Computed values

| compound | system | functional | remark | Si-29 contact hyperfine constant [MHz] | anisotropic ²⁹Si hyperfine constant b (A∥ = a + 2b) [MHz] |
|---|---|---|---|---|---|
| elemental silicon-I | nitrogen interstitial defect (N(i)), charge 0, spin 1/2, about Cs symmetry, nucleus: Si with 4 Si at 2.33 to 2.36 Å, 3.72 Å from the atom with the most spin, mean of 2 alike | r2SCAN on HSE06 geometries | the isotropic part lacks core polarization | -24.4 | -3.39 |